monolayer of Ga₂Se₂Te adopting the α-In₂Se₃ structure, layer sequence Te–Ga–Se–Ga–Se from top to bottom, homogeneous switching at fixed cell, polar state with the fourfold cation beneath by r2SCAN+rVV10 (remark: not checked against measurements; the gap closes away from the polar form, so it's sensitive to the k-mesh) -> polar-to-reversed switching barrier 42.43 meV per 5-atom cell, ΔEsw back from the reversed form 19.52 meV per 5-atom cell
hydroxylated bixbyite Y₂O₃(111) surface with a bridging OH density of 3.1 nm⁻², reaction O-H* + Ti(NMe2)4 → O-Ti(NMe2)3* + HNMe2 (first ligand exchange), slab model with a 1.94 nm² lateral cell by HSE06-D3(BJ)//r2SCAN+rVV10 (remark: r2SCAN+rVV10 missed its lab check on barriers; a higher saddle may lie on the way) -> apparent activation energy (TS relative to the separated reactants) -1.31 eV, reverse activation barrier measured from the adsorbed final state 1.48 eV
α-cristobalite SiO₂(101) surface with 4.9 single silanol groups per nm², Mn atom (in C3MnO3; bonded to 3 C, and to 2 O of the surface) of the adsorbed product of the step O-H* + Mn(MeCp)(CO)3 → O-Mn(CO)3* + MeCpH, areal coverage of 0.61 per square nanometer by PBEsol ΔSCF on r2SCAN+rVV10 geometries (remark: not checked against measurements; the product may have lower forms; less sure for a transition metal in a compound) -> core-level Mn 2p3/2 binding-energy shift (relative to Mn bonded to 8 C in gaseous Mn(MeCp)(CO)3) 0.64 eV
m-hafnium oxide, complex of a sulfur atom occupying an oxygen lattice site and a carbon atom occupying an oxygen lattice site (SO–CO), charge +1, spin 1/2, on the O site with 3 Hf at a mean 2.08 Å and the O site with 3 Hf at a mean 2.08 Å, about C1 symmetry, nucleus: S with 1 C at 1.72 Å and 4 Hf at 2.42 to 3.06 Å, part of the defect, 1.72 Å from the atom with the most spin by hybrid DFT (HSE06) (remark: the isotropic part lacks core polarization) -> ³³S hfcc a_iso -4.44 MHz, ³³S anisotropic hf interaction constant b (A_parallel = a_iso + 2b) 10.3 MHz
bare Mo(110), N atom (bonded to 2 C and Zr, and to Mo of the surface; one of 3 alike) of intact adsorbed Zr(NEtMe)4, coverage 0.65 per nm² by r2SCAN ΔSCF on r2SCAN+rVV10 geometries (remark: not checked against measurements) -> core-level N 1s binding-energy shift (relative to N bonded to 2 C and Zr in gaseous Zr(NEtMe)4, after adding the adsorbate-free surface's work function) 0.53 eV, initial-state part of the N 1s shift (relative to N bonded to 2 C and Zr in gaseous Zr(NEtMe)4, after adding the adsorbate-free surface's work function) 2.61 eV, final-state (screening) part of the N 1s shift (relative to N bonded to 2 C and Zr in gaseous Zr(NEtMe)4, after adding the adsorbate-free surface's work function) -2.08 eV
bare amorphous Al2O3, etch step *Al + *OH + HBr(g) → *Al-Br + H2O(g) (HBr turning OH into H2O; once the site has reacted with 1 HBr), at a site with one Al that starts bonded to O at 1.78, O at 1.78, O at 1.86, O at 1.89 and O at 1.90 Å, 1.11 nm² cell by r2SCAN+rVV10 (remark: one patch of a glass that a learned potential made) -> final-state length of the newly formed Al–Br bond 2.54 angstrom
wurtzite Ga₀.₆₇Sc₀.₃₃N(0001) film sandwiched between two Pd(111) electrodes under short-circuit boundary conditions, single-domain film of 8 cation layers, minority cations ordered in zigzag chains, sharp interfaces, fcc Pd electrodes strained to the film lattice by r2SCAN+rVV10 (remark: not checked against measurements) -> Pz(mid-film structure) − Pz(layered hexagonal) at zero field 114.4 μC/cm2, electric flux density D at mid-thickness of the film 113.9 μC/cm2, out-of-plane strain at the film centre with respect to bulk constrained to the same in-plane lattice 0.0 %, mean bulk cation–anion polar displacement along the out-of-plane direction 0.58 angstrom
rhombohedral lanthanum aluminate [R3̄c, rhombohedral], tin atom occupying an aluminum lattice site (SnAl), most favourable atomic arrangement for each defect charge by DFT (r2SCAN) (remark: rough, as the host's stress is far from linear; not checked against measurements) -> defect relaxation volume in charge state -1 at EF = E_VBM 23.2 Å³, relaxation volume for q = -1, EF at the CBM 24.2 Å³, biaxial strain coefficient of the formation energy ((001) plane, tensile strain positive) in charge state -1, Fermi energy at the valence-band maximum -533 meV/%, strain derivative of the defect formation energy for uniaxial stress along [100] (tensile strain positive), charge state -1, EF at the VBM, minimum over defect orientations -323 meV/%, formation energy change per unit tensile strain under [100] uniaxial stress, highest value over orientations, q = -1, EF at the valence band maximum -18 meV/%
bare (111)-oriented Al, band of the symmetric Al-N stretch of N bonded to two Al and two C (mixed with the motion of the slab's own bonds; one mode per cell) at the reacting site after the step SiMe3* → SiMe2* + Me* (earlier: SiMe3(NMe2) dissociates at its bond to NMe2), computational cell 1.1 nm² in area by rev-vdW-DF2 (remark: not checked against measurements; the product may have lower forms) -> out-of-plane IR intensity per cell 1.9 km/mol
zinc-blende silicon carbide, boron atom occupying a silicon lattice site (BSi), total spin moment of 1 μB in the 0 charge state and 0 μB in the -1 charge state by hybrid DFT (HSE06) (remark: from an extrapolated curve; such barriers missed their lab check, and real ones can be far lower) -> Eb (Marcus), electron capture, q = 0 0.23 eV, classical hole trapping barrier from configuration-coordinate potential energy curves, defect charge -1 before capture 0.04 eV, activation barrier for capture of a hole at charge -1, Marcus model 0.07 eV
decomposition of surface-bound RuF₅ to surface-bound RuF₄ and F on Ru(0001) with 5.9 coadsorbed CH₃ per nm², slab area 1.02 × 10⁻¹⁴ cm² per cell by rev-vdW-DF2 -> breaking Ru-F bond distance at the TS 2.61 angstrom, modulus of the imaginary harmonic frequency of the transition structure on a rigid slab 134 1/cm, net adsorbate charge at the transition state from Bader analysis -1.74 e, ZPE difference between transition state and initial state -0.03 eV
COOH on EtCp-precovered Rh(211) (1.7 EtCp/nm²), slab area 1.78 × 10⁻¹⁴ cm² per cell by rev-vdW-DF2 -> d(O_ads–Rh_surf), shortest 2.15 angstrom, d(C_ads–Rh_surf), shortest 1.96 angstrom, longest O–C bond in the adsorbed species 1.35 angstrom, intra-adsorbate O–H bond length 0.98 angstrom
NH₂/NH-terminated β-Si₃N₄(0001) (6.0 NH₂ nm⁻², 6.0 NH nm⁻²), band of the twist of NH2 bonded to Hf and Si (mixed with the wag of NH2 bonded to Hf and Si; the higher in wavenumber of 2 such; one mode per cell) at the reacting site before the step N-H* + N-Hf(NH2)3* → (N)2Hf(NH2)2* + NH3 (earlier: HfCl4 binds at N-H and loses Cl as HCl, then NH3 replaces the grafted group's Cl with NH2, releasing HCl (three times)), computational cell 1.5 nm² in area by r2SCAN+rVV10 (remark: not checked against measurements) -> out-of-plane IR intensity per cell 15 km/mol
MgO (magnesium oxide), platinum atom occupying a magnesium lattice site (PtMg), charge -1, spin 1/2, about D4h symmetry, nucleus: Mg with 6 O at 2.09 to 2.13 Å, 2.95 Å from the atom with the most spin, mean of 4 alike by hybrid DFT (HSE06) -> ²⁵Mg quadrupolar coupling constant CQ -1.56 MHz, EFG asymmetry (Vxx − Vyy)/Vzz 0.68, atomic spin population (Voronoi partitioning) -0.002 electrons
GaN (gallium nitride), complex of a nitrogen interstitial and an iron atom occupying a gallium lattice site (Nᵢ–Fe_Ga), charge 0, spin 2, about Cs symmetry, nucleus: Ga with 4 N at 1.92 to 1.93 Å, 3.34 Å from the atom with the most spin, mean of 2 alike by hybrid DFT (HSE06) (remark: the isotropic part lacks core polarization) -> isotropic hyperfine parameter a(⁶⁹Ga) 10.0 MHz, ⁶⁹Ga anisotropic hyperfine parameter b (A∥ = a + 2b) 1.20 MHz
a-In–Ga–Zn–O with cation ratio In:Ga:Zn = 10:1:1, O atom (bonded to 4 In; 3.96 Å from the defect) at an O vacancy holding one H (charge -1; as H on metal; the missing O was bonded to 4 In; nearest metals In at 2.0 Å, In at 2.0 Å, In at 2.5 Å, In at 2.5 Å and Zn at 3.4 Å) by HSE06 on r2SCAN geometries (remark: such values missed their lab check; a learned potential made the glass; it may ionize in a larger cell; metals trap two of the electrons, and in HSE06 such forms are almost never as stable as charge +1) -> C_Q(¹⁷O) -1.87 MHz